Calculated properties

When Hf4N3 in R-3m, no. 166 is calculated with r²SCAN, the Allen-Dynes logarithmic average frequency ωln calculated with the r2SCAN functional is 25.6 meV, the clean-limit London penetration depth (r2SCAN) is 58 nm, the ξ0 (clean limit, r2SCAN) is 201 nm, the Fermi-surface variation of the superconducting energy gap Δ calculated with r2SCAN is 67 % and the λep⟨(ħω)²⟩ with the r²SCAN functional is 771 meV². When B31 RhGe is calculated with r²SCAN, the Allen-Dynes logarithmic average frequency ωln calculated with the r2SCAN functional is 11.2 meV, the clean-limit London penetration depth (r2SCAN) is 60 nm, the ξ0 (clean limit, r2SCAN) is 184 nm, the Fermi-surface variation of the superconducting energy gap Δ calculated with r2SCAN is 69 % and the λep⟨(ħω)²⟩ with the r²SCAN functional is 152 meV². We ran r²SCAN on Sc4AsS3 in I4/mmm, no. 139 and found that its Allen-Dynes logarithmic average frequency ωln calculated with the r2SCAN functional is 19.9 meV, its clean-limit London penetration depth (r2SCAN) is 45 nm, its ξ0 (clean limit, r2SCAN) is 372 nm, its Fermi-surface variation of the superconducting energy gap Δ calculated with r2SCAN is 77 % and its λep⟨(ħω)²⟩ with the r²SCAN functional is 256 meV².